the Nb6 O29 Sr14(10-1) surface (space group P1, #1) was studied in r²SCAN (remark: perhaps lowered by a distortion), where its surface energy per unit area equals 0.9 J/m^2. Within r²SCAN, the In5 Li1 O8(310) surface (space group F-43m, #216) is found to have a surface energy per unit area of 1.1 J/m^2.